Computed values

formula  system  theory  remark  log10 of the reaction rate per free site (s⁻¹) from the gas phase at 1 Torr and 400 °C  log10 of the reaction rate per free site (s⁻¹) from the gas phase at 1 Torr and 550 °C  log10 of the reaction rate per free site (s⁻¹) from the gas phase at 1 Torr and 700 °C  log10(k<sub>f</sub>/s⁻¹) at 400 °C starting from the adsorbed pre-reaction complex
otherwise clean GaP(110)  reaction AsH3(g) + Cl* → AsH2* + HCl(g) (exchange with a surface group; the molecule's H atom bonds to the surface group's Cl atom, and the rest of the molecule stays on the surface) at a surface Ga atom, a neighbouring P bears H, 1.25 nm² cell  transition-state theory on RPBE//r²SCAN+rVV10  not checked against measurements; the barrier may be largely the molecule's release from another site; the products lie above the transition state  -4.7  -3.3  -2.3  4.7